Simulation summary

At the r²SCAN+rVV10 level, an antipolar Pbca ZrO2 (100) slab in vacuum (6 cation layers) (hkl in the 10.1 × 5.3 × 5.1 Å cell setting, 4 H2O/27 Å² adsorbed on each face) (remark: not checked against measurements) shows a surface stress component parallel to the 5.08 Å lattice vector (positive = tensile) of -2.43 N/m, a τ⊥ (surface stress normal to the 5.08 Å cell edge, tension positive) of -2.10 N/m and an unsigned shear surface stress along the cell's 5.08 Å side of 0.00 N/m.